DFT results

Within transition-state theory on rev-vdW-DF2//r2SCAN+rVV10, the etch step CF4(g) → CF3 (on 1 O and 1 Sr) + F (on 4 Sr and 1 Ti), with the surface's Ti-O, Sr-O and Sr-O parted (CF4 breaking its C-F bond) on clean SrO-terminated (001) surface of tetragonal SrTiO3 (surface area of 1.21 nm² per cell) (remark: not checked against measurements) is found to have a log10 of the rate of crossing the barrier in s⁻¹ (from the gas at 1 Torr, per free site, 25 °C) of -18.5, a log10 of the rate of crossing the barrier in s⁻¹ (from the gas at 1 Torr, per free site, 250 °C) of -9.5, a log10 of the rate of crossing the barrier in s⁻¹ (from the gas at 1 Torr, per free site, 600 °C) of -4.5, a log10 of the rate constant of crossing the barrier in s⁻¹ (from the adsorbed state, 25 °C) of -11.2 and a log10 of the rate constant of crossing the barrier in s⁻¹ (from the adsorbed state, 250 °C) of -1.2.
The reaction O-BF2* + H2O → O-BF(OH)* + HF (co-reactant's ligand exchange; following O-H* + BF3 → O-BF2* + HF; the grafted B is bonded to one O of the surface) on α-cristobalite SiO2(101) with 4.9 single silanols per nm² (1.63 nm² cell) was studied in transition-state theory on RPBE//r2SCAN+rVV10 (remark: r2SCAN+rVV10 missed its lab check on barriers), where its log10 of the rate of crossing the barrier in s⁻¹ (from the gas at 1 Torr, per free site, 100 °C) equals -4.0, its log10 of the rate of crossing the barrier in s⁻¹ (from the gas at 1 Torr, per free site, 200 °C) equals -3.1, its log10 of the rate of crossing the barrier in s⁻¹ (from the gas at 1 Torr, per free site, 300 °C) equals -2.5, its log10 of the rate of crossing the barrier in s⁻¹ (from the gas at 1 Torr, per free site, 400 °C) equals -2.1, its log10 of the rate constant of crossing the barrier in s⁻¹ (from the adsorbed state, 100 °C) equals 3.7 and its log10 of the rate constant of crossing the barrier in s⁻¹ (from the adsorbed state, 200 °C) equals 5.6.
Within transition-state theory on RPBE//r2SCAN+rVV10, the reaction O-ZnMe* + H2O → O-Zn(OH)* + CH4 (co-reactant's ligand exchange; following O-H* + ZnMe2 → O-ZnMe* + CH4; the grafted Zn is bonded to one O and one OH of the surface) on hydroxylated rutile SnO2(110) with 4.7 on-top OH and 4.7 bridging OH per square nanometre (A = 1.29 nm² per surface cell) (remark: r2SCAN+rVV10 missed its lab check on barriers; sensitive to the slab's thickness) is found to have a log10 of the rate of crossing the barrier in s⁻¹ (from the gas at 1 Torr, per free site, 100 °C) of -11.1, a log10 of the rate of crossing the barrier in s⁻¹ (from the gas at 1 Torr, per free site, 200 °C) of -8.6, a log10 of the rate of crossing the barrier in s⁻¹ (from the gas at 1 Torr, per free site, 300 °C) of -7.0, a log10 of the rate of crossing the barrier in s⁻¹ (from the gas at 1 Torr, per free site, 400 °C) of -5.8, a log10 of the rate constant of crossing the barrier in s⁻¹ (from the adsorbed state, 100 °C) of -2.2 and a log10 of the rate constant of crossing the barrier in s⁻¹ (from the adsorbed state, 200 °C) of 0.8.
Within transition-state theory on HSE06-D3(BJ)//r2SCAN+rVV10, the reaction CH3(g) + H* → CH4(g) (abstraction by a radical) at a surface N atom on H-covered AlN(000-1) (H on three top atoms in four, 1.00 nm² cell) (remark: r2SCAN+rVV10 missed its lab check on barriers) is found to have a log10 of the rate of crossing the barrier in s⁻¹ (from the gas at 1 Torr, per free site, 1100 °C) of 3.4, a log10 of the rate of crossing the barrier in s⁻¹ (from the gas at 1 Torr, per free site, 1350 °C) of 3.7 and a log10 of the rate of crossing the barrier in s⁻¹ (from the gas at 1 Torr, per free site, 1600 °C) of 3.9.
The etch step (*Si)SiF3 + H2O(g) → *SiH + SiF3(OH)(g) (H2O breaking the last Si-Si back bond; once the site has reacted with 2 F2) on Si(110):F (1 F per top Si) (simulation cell of 1.25 nm²) was studied in transition-state theory on r2SCAN+rVV10 (remark: this method missed its lab check on barriers), where its log10 of the rate of crossing the barrier in s⁻¹ (from the gas at 1 Torr, per free site, 25 °C) equals -10.5, its log10 of the rate of crossing the barrier in s⁻¹ (from the gas at 1 Torr, per free site, 250 °C) equals -5.6, its log10 of the rate of crossing the barrier in s⁻¹ (from the gas at 1 Torr, per free site, 600 °C) equals -2.9, its log10 of the rate constant of crossing the barrier in s⁻¹ (from the adsorbed state, 25 °C) equals -5.4 and its log10 of the rate constant of crossing the barrier in s⁻¹ (from the adsorbed state, 250 °C) equals 0.8.
The reaction O-H* + InMe3 → O-InMe2* + CH4 (first ligand exchange) on hydroxylated α-Al2O3(0001) (5.1 terminal OH nm⁻², 5.1 bridging OH nm⁻²) (in-plane supercell area of 1.37 nm²) was studied in transition-state theory on r2SCAN+rVV10 (remark: this method missed its lab check on barriers), where its log10 of the rate of crossing the barrier in s⁻¹ (from the gas at 1 Torr, per free site, 200 °C) equals 4.0, its log10 of the rate of crossing the barrier in s⁻¹ (from the gas at 1 Torr, per free site, 300 °C) equals 3.2, its log10 of the rate of crossing the barrier in s⁻¹ (from the gas at 1 Torr, per free site, 400 °C) equals 2.7, its log10 of the rate constant of crossing the barrier in s⁻¹ (from the adsorbed state, 100 °C) equals 6.7, its log10 of the rate constant of crossing the barrier in s⁻¹ (from the adsorbed state, 200 °C) equals 7.9 and its log10 of the rate constant of crossing the barrier in s⁻¹ (from the adsorbed state, 300 °C) equals 8.7.
Within transition-state theory on rev-vdW-DF2//r2SCAN+rVV10, the ligand transfer F* + SiCl2(CH3)2 → Cl* + SiFCl(CH3)2, which hands Cl to a top Zr atom (originally bonded to 6 F) on ZrF4 (amorphous) (surface area of 1.39 nm² per cell) (remark: r2SCAN+rVV10 missed its lab check on barriers; one site of one small amorphous model) is found to have a log10 of the rate of crossing the barrier in s⁻¹ (from the gas at 1 Torr, per free site, 150 °C) of -3.5, a log10 of the rate of crossing the barrier in s⁻¹ (from the gas at 1 Torr, per free site, 250 °C) of -2.8, a log10 of the rate of crossing the barrier in s⁻¹ (from the gas at 1 Torr, per free site, 350 °C) of -2.3, a log10 of the rate constant of crossing the barrier in s⁻¹ (from the adsorbed state, 150 °C) of 4.6, a log10 of the rate constant of crossing the barrier in s⁻¹ (from the adsorbed state, 250 °C) of 6.1 and a log10 of the rate constant of crossing the barrier in s⁻¹ (from the adsorbed state, 350 °C) of 7.1.
The etch step *Ga + *AsH2 + HF(g) → *Ga-F + AsH3(g) (HF turning AsH2 into AsH3; once the site has reacted with 2 HF) on clean (110) facet of GaAs (simulation cell of 1.35 nm²) was studied in transition-state theory on rev-vdW-DF2//r2SCAN+rVV10 (remark: not checked against measurements; the products lie above the transition state), where its log10 of the rate of crossing the barrier in s⁻¹ (from the gas at 1 Torr, per free site, 250 °C) equals 4.8 and its log10 of the rate of crossing the barrier in s⁻¹ (from the gas at 1 Torr, per free site, 600 °C) equals 3.9.
The reaction GeH4(g) + NH2* → NH(GeH3)* + H2(g) (exchange with a surface group; the two bonds swap partners) at a surface Ga atom on otherwise clean GaN(10-10) (a neighbouring N bears H, 1.32 nm² cell) was studied in transition-state theory on HSE06-D3(BJ)//r2SCAN+rVV10 (remark: not checked against measurements), where its log10 of the rate of crossing the barrier in s⁻¹ (from the gas at 1 Torr, per free site, 700 °C) equals 2.7, its log10 of the rate of crossing the barrier in s⁻¹ (from the gas at 1 Torr, per free site, 900 °C) equals 2.6, its log10 of the rate of crossing the barrier in s⁻¹ (from the gas at 1 Torr, per free site, 1100 °C) equals 2.6, its log10 of the rate constant of crossing the barrier in s⁻¹ (from an intermediate, 700 °C) equals 8.2, its log10 of the rate constant of crossing the barrier in s⁻¹ (from an intermediate, 900 °C) equals 9.1 and its log10 of the rate constant of crossing the barrier in s⁻¹ (from an intermediate, 1100 °C) equals 9.7.
Within transition-state theory on rev-vdW-DF2//r2SCAN+rVV10, the reaction Ge-H* + AlCl3 → Ge-Cl* + AlHCl2 (ligand's swap with surface hydrogen) on Ge(100)-(2×1), with one H on each dimer atom (1.28 nm² cell) (remark: not checked against measurements; the products lie above the transition state) is found to have a log10 of the rate of crossing the barrier in s⁻¹ (from the gas at 1 Torr, per free site, 100 °C) of 1.9, a log10 of the rate of crossing the barrier in s⁻¹ (from the gas at 1 Torr, per free site, 200 °C) of 1.8, a log10 of the rate of crossing the barrier in s⁻¹ (from the gas at 1 Torr, per free site, 300 °C) of 1.7, a log10 of the rate of crossing the barrier in s⁻¹ (from the gas at 1 Torr, per free site, 400 °C) of 1.7, a log10 of the rate constant of crossing the barrier in s⁻¹ (from the adsorbed state, 100 °C) of 3.4 and a log10 of the rate constant of crossing the barrier in s⁻¹ (from the adsorbed state, 200 °C) of 5.4.
The reaction S-H* + TiCl4 → S-TiCl3* + HCl (first ligand exchange) on sphalerite-type ZnS(110) carrying one H2S per surface Zn atom, one in three dissociated to SH and H (A = 1.22 nm² per surface cell) was studied in transition-state theory on rev-vdW-DF2//r2SCAN+rVV10 (remark: r2SCAN+rVV10 missed its lab check on barriers; the reference surface relaxed to a lower form), where its log10 of the rate of crossing the barrier in s⁻¹ (from the gas at 1 Torr, per free site, 100 °C) equals -2.0, its log10 of the rate of crossing the barrier in s⁻¹ (from the gas at 1 Torr, per free site, 200 °C) equals -1.4, its log10 of the rate of crossing the barrier in s⁻¹ (from the gas at 1 Torr, per free site, 300 °C) equals -1.0, its log10 of the rate of crossing the barrier in s⁻¹ (from the gas at 1 Torr, per free site, 400 °C) equals -0.7, its log10 of the rate constant of crossing the barrier in s⁻¹ (from the adsorbed state, 100 °C) equals 3.4 and its log10 of the rate constant of crossing the barrier in s⁻¹ (from the adsorbed state, 200 °C) equals 5.3.
The reaction CCl4(g) → CCl3* + Cl* (dissociative adsorption; CCl3 goes to the P atom and Cl to the In atom) at two bonded surface atoms (bare In and bare P) on clean InP(111)A-2×2 (1.80 nm² cell) was studied in transition-state theory on RPBE//r2SCAN+rVV10 (remark: r2SCAN+rVV10 missed its lab check on barriers), where its log10 of the rate of crossing the barrier in s⁻¹ (from the gas at 1 Torr, per free site, 400 °C) equals -2.4, its log10 of the rate of crossing the barrier in s⁻¹ (from the gas at 1 Torr, per free site, 550 °C) equals -1.4 and its log10 of the rate of crossing the barrier in s⁻¹ (from the gas at 1 Torr, per free site, 700 °C) equals -0.7.
Within transition-state theory on HSE06-D3(BJ)//r2SCAN+rVV10, the etch step *InCl + HCl(g) → *InCl-Cl + H (on 1 As), where Cl is shared with In (HCl splitting its H-Cl bond; once the site has reacted with 1 HCl) on bare InAs(110) (1.57 nm² cell) (remark: not checked against measurements; a barrierless path may exist; the molecule first splits at other atoms) is found to have a log10 of the rate of crossing the barrier in s⁻¹ (from the gas at 1 Torr, per free site, 600 °C) of 4.2, a log10 of the rate constant of crossing the barrier in s⁻¹ (from an intermediate, 25 °C) of -1.7, a log10 of the rate constant of crossing the barrier in s⁻¹ (from an intermediate, 250 °C) of 4.3 and a log10 of the rate constant of crossing the barrier in s⁻¹ (from an intermediate, 600 °C) of 7.5.
Within transition-state theory on RPBE//r2SCAN+rVV10, the etch step HF(g) → F (on 2 Ni) + H (on 2 Ni) (HF breaking its H-F bond) on clean Ni(100) surface (surface area of 0.96 nm² per cell) (remark: not checked against measurements) is found to have a log10 of the rate of crossing the barrier in s⁻¹ (from the gas at 1 Torr, per free site, 25 °C) of -3.9, a log10 of the rate of crossing the barrier in s⁻¹ (from the gas at 1 Torr, per free site, 250 °C) of -0.9 and a log10 of the rate of crossing the barrier in s⁻¹ (from the gas at 1 Torr, per free site, 600 °C) of 0.8.
The ligand transfer F* + SiFCl3 → Cl* + SiF2Cl2, which hands Cl to a top La atom (originally bonded to 9 F) on LaF3(0001) (surface area of 1.33 nm² per cell) was studied in transition-state theory on r2SCAN+rVV10 (remark: this method missed its lab check on barriers; a lower path may exist; other bonds change too), where its log10 of the rate of crossing the barrier in s⁻¹ (from the gas at 1 Torr, per free site, 150 °C) equals 3.5, its log10 of the rate of crossing the barrier in s⁻¹ (from the gas at 1 Torr, per free site, 250 °C) equals 2.9, its log10 of the rate of crossing the barrier in s⁻¹ (from the gas at 1 Torr, per free site, 350 °C) equals 2.6, its log10 of the rate constant of crossing the barrier in s⁻¹ (from the adsorbed state, 150 °C) equals 7.3, its log10 of the rate constant of crossing the barrier in s⁻¹ (from the adsorbed state, 250 °C) equals 8.3 and its log10 of the rate constant of crossing the barrier in s⁻¹ (from the adsorbed state, 350 °C) equals 9.0.
The reaction Al(CH3)3(g) + NH2* → NH(Al(CH3)2)* + CH4(g) (exchange with a surface group; the two bonds swap partners) at a surface In atom on otherwise clean InN(10-10) surface (neighbouring N site occupied by H, cell area 1.61 nm²) was studied in transition-state theory on rev-vdW-DF2//r2SCAN+rVV10 (remark: not checked against measurements; the surface rearranged as it relaxed), where its log10 of the rate of crossing the barrier in s⁻¹ (from the gas at 1 Torr, per free site, 700 °C) equals 4.3, its log10 of the rate constant of crossing the barrier in s⁻¹ (from the adsorbed state, 400 °C) equals 3.3, its log10 of the rate constant of crossing the barrier in s⁻¹ (from the adsorbed state, 550 °C) equals 5.1 and its log10 of the rate constant of crossing the barrier in s⁻¹ (from the adsorbed state, 700 °C) equals 6.4.